Q: What does GGA-PBEsol give for SrPd2BiP (Fmm2)?
A: The V/N is 21 Å^3/atom.

Q: What does PET-OMat-S+D3(BJ) (machine-learned potential) give for a 2D form of HfZrO3Te (Pmm2) (layer count 2)?
A: The cleavage energy Ecl is 0.5 J/m².